DFT results

GGA-PBEsol predicts that orthorhombic ordered Hf0.5Ti0.5GeO4 (space group #71) has an ω_max(Γ) of the simulation cell of 817.6 cm⁻¹ and a ΔH_mix relative to HfGeO4 (Cmmm) and TiGeO4 (Cmmm) of 3.988 meV/atom. PBEsol+D3(BJ) predicts that a (11-20) slab of trigonal ordered ZnS0.5Te0.5 (space group #156) (8.1 Å thin film) has an electron affinity of 3.50 eV. HSE03 predicts that a (110) thin film of indium arsenide (InAs) (film thickness ~9 Å) has an electron affinity of 3.81 eV. PET-OMAD-S (machine-learned potential) predicts that monoclinic Tl2ZnI3Cl (space group #4) has a volume per atom of 36.2 Å³/atom. r²SCAN predicts that As at the Ge position (As_Ge) in rhombohedral ordered Ge0.125Si0.875 (space group #146) (1/4 substitution) has a density of electronic states g(E) within roughly 0.4 eV on either side of the Fermi level of 0.152 states/eV per atom. PBE+D2 gives a (11-20) slab of rhombohedral Al2CS (space group #160) (10.4 Å thin film) an IP of 4.76 eV. HSE predicts that BiSbS2I2 (space group Pmn21) has a calculated minimum direct band gap of 2.370 eV. r2SCAN+D3(BJ) gives a (110) slab of aluminum arsenide (AlAs) (10.0 Å thin film) (remark: doubtful: it includes the strain energy of another functional's geometry) an E_surf of 1.01 J m-2. Experimentally, CdI2 (P-3m1) has a = 4.24, c = 20.52 Å (P-3m1 polytype with c = 20.52 A). Experimentally, CdI2 (α, hexagonal) has a density of 5.67 g/cm³ (303 K). PBE+D3(BJ) gives 6H-cadmium iodide (space group #164) a lattice constant a of 4.241 Å, a lattice parameter c of 20.49 Å, a D_calc of 5.716 g/cm^3, an average nearest-neighbor distance of 2.997 Å and an average spacing between adjacent layers of 6.830 Å. PBE+D3(BJ) predicts that monoclinic Mg2ZnSi3N6 (space group #8) has a Voigt–Reuss–Hill shear modulus of 87.13 GPa, a Hill Young's modulus E_H of 222.2 GPa, an ω_max(Γ) of the simulation cell of 1036 cm⁻¹ and a ΔH_mix relative to ZnSiN2 (R3m) and MgSiN2 (R3m) of -9.537 meV/atom. GGA-PBE gives Ti substituting for Bi in a sheet of BiBr3 (12.5% Ti) a net spin magnetization integrated over the cell of 1 μB and a maximum local spin moment of 0.771 μB. DFT-LDA gives a 2D slab of monoclinic ordered Hf0.5Zr0.5S1.5Se0.5 (space group #8) (1 ML) (remark: doubtful) an electron affinity of 5.37 eV. GGA-PBE predicts that a (11-20) slab of rhombohedral InAlSbBi (space group #160) (9.2 Å thin film) has an average nearest-neighbor distance of 2.757 Å, a height difference between the highest and lowest nuclei in the film of 7.678 Å and a smallest interatomic separation of 2.680 Å. r²SCAN predicts that a neutral Zn monovacancy (V_Zn) in zinc oxide (ZnO) (supercell of 36 atoms) (remark: doubtful: the moment doesn't fit the electron count, so bands are partly filled on this k-mesh) has a net spin magnetization integrated over the cell of 1.851 μB and a maximum local spin moment of 0.236 μB. r²SCAN gives a (110) slab of orthorhombic MnFe2Ni3 (space group #47) (4.0 Å thin film) (remark: doubtful: it includes the strain energy of another functional's geometry) an E_surf of 1.98 J m-2. Stillinger-Weber (force field) predicts that rhombohedral ordered Cd0.6Hg0.2Zn0.2Te (space group #160) has an elastic tensor component C44 of 16.13 GPa. r2SCAN+D3(BJ) predicts that a (100) slab of orthorhombic TiRuO4 (space group #65) (6.5 Å thin film) has a magnetization M of 0.33 μB/atom. PET-MAD-S 1.6 (machine-learned potential) predicts that a (11-20) slab of trigonal ordered Ga0.5Al0.5N (space group #156) (9.5 Å thin film) has an E_surf of 2.18 J m-2. GGA-PBEsol predicts that In at the Hg position (In_Hg) in orthorhombic ordered Zn0.5Hg0.5S0.5Se0.5 (space group #25) (1/8 substitution) has a ΔE_sub of -0.14 eV. GGA-PBEsol gives a (11-20) slab of rhombohedral In2NAs (space group #160) (7.7 Å thin film) an electron affinity of 4.50 eV. r²SCAN gives orthorhombic Y4Sc8In4CN15 (space group #42) (remark: doubtful) a maximum local spin moment of 0.178 μB. GGA-PBE predicts that a (11-20) slab of rhombohedral NiFe (space group #166) (4.9 Å thin film) has a work function φ of 3.80 eV. GGA-PBEsol predicts that the (100) surface of HfO2 (space group P42/nmc) (7.1 Å film) has an average nearest-neighbor distance of 2.007 Å, a height difference between the highest and lowest nuclei in the film of 5.653 Å and a smallest interatomic separation of 1.990 Å. GGA-PBEsol predicts that trigonal Ti3Ta3Ru4Cu2 (space group #164) has a density of electronic states g(E) within roughly 0.4 eV on either side of the Fermi level of 0.599 states/eV per atom.